Formula	Symmetry	Case	Functional	Remark	Result
baddeleyite-type hafnium(IV) oxide	-	defect pair of an O self-interstitial and Zr substituting for Hf, charge -1, spin 1/2, about C1 symmetry, nucleus: O with 1 O at 2.03 Å and 3 Hf at 2.08 to 2.20 Å, 2.03 Å from the atom with the most spin	hybrid DFT (HSE06)	this charge is never the stable one	p-orbital spin population in the atom's PAW sphere 0.335 electrons
SiHCl$_2$ adsorbed on Ni/Si-terminated NiSi(111) precovered with 0.6 iPr-dad per nm²	-	1.54 nm² cell, iPr-dad: 1,4-diisopropyl-1,4-diazabutadiene	optB88-vdW//rev-vdW-DF2	the same calculation in rev-vdW-DF2 missed its lab check on clean surfaces	formation energy w.r.t. HCl(g) + SiH$_4$(g) + H$_2$(g) -2.95 eV
zincite (zinc monoxide)	-	defect pair of Al substituting for Zn and Ag substituting for Zn, charge +1, spin 1/2, about C1 symmetry, nucleus: O with 3 Zn at 1.95 to 1.97 Å and 1 Ag at 2.10 Å, 2.1 Å from the atom with the most spin	PBEsol on HSE06 geometries	-	isotropic hyperfine interaction with the oxygen-17 nucleus -10.8 MHz; anisotropic ¹⁷O hyperfine coupling constant b (A∥ = a + 2b) -20.5 MHz; electric quadrupole interaction constant eQV_zz/h of O-17 -1.81 MHz; spin-up minus spin-down electron count in the atom's Voronoi cell 0.128 electrons
a-InGaZnO$_4$ at a low density of 5.53 g/cm³	-	O atom (neighbours Ga at 1.84 Å (which has 4 O), Zn at 1.89 Å (4 O), Zn at 1.95 Å (4 O)), defect-free, melt-quenched sample 8, broadened by 1 eV, energy scale aligned to the experimental peak of ZnO	LAK with a full core hole on r2SCAN geometries	not checked against measurements; a learned potential made the glass	O K-edge XAS peak cross-section (1st of 2 peaks) 1.25 Mb; O K-edge absorption cross section at the 2nd of 2 peaks 0.39 Mb
Mo$_3$Al	Pm$\bar{3}$n	In substituting for Mo, chemical-potential range limited by precipitation of the pure elements or by vacancies forming spontaneously, without other compounds as competing phases	PBEsol on r2SCAN geometries	not checked against measurements	dissolution energy of In from bulk In (Mo-rich) 2.35 eV; dissolution energy of In from bulk In (Al-rich) 2.03 eV
clean GaP(110) surface	-	etch step *PH2 + *PH → *P + PH3(g) (PH3 forming from PH2 and a neighbouring PH; once the site has reacted with 3 HCl), in-plane cell area of 1.25 nm²	r2SCAN+rVV10	not checked against measurements; the initial surface may have a lower form; the product's form varies between like surfaces	backward barrier from the surface-bound products 0.61 eV
OH-terminated α-cristobalite SiO$_2$(101) with 4.9 single Si-OH groups per nm²	-	band of the O-H stretch of weakly hydrogen-bonded OH bonded to Si (the higher in wavenumber of 2 such; one mode per cell) at the reacting site before the step Mg-O-H* + Hf(NMe2)4 → Mg-O-Hf(NMe2)3* + HNMe2 (earlier: MgCp2 binds at O-H and loses Cp as CpH, then H2O replaces the grafted group's Cp with OH, releasing CpH), simulation cell of 1.6 nm²	rev-vdW-DF2	such values missed their lab check in r2SCAN+rVV10; other bonds also changed, which the equation doesn't show	ν̃_harm 3533 cm⁻¹
amorphous oxide with a metal composition of In:Ga:Zn = 2:1:3	-	O atom (bonded to 4 In; 2.80 Å from the defect) at an O vacancy holding two H (charge +2; as one H on metal and a hydroxyl; the missing O was bonded to 2 In and 2 Zn; nearest metals In at 2.1 Å, In at 2.2 Å, Zn at 2.6 Å, Zn at 3.1 Å and Zn at 3.2 Å)	DFT (r2SCAN)	not checked against measurements; a learned potential made the glass; without the cell's charged background, about 0.2 eV higher per unit of positive charge; with the core hole its sign may differ	initial-state oxygen 1s core-electron binding energy minus its mean value in the film without defects 0.39 eV; initial-state ΔBE(O 1s) vs. the same atom without the defect 0.23 eV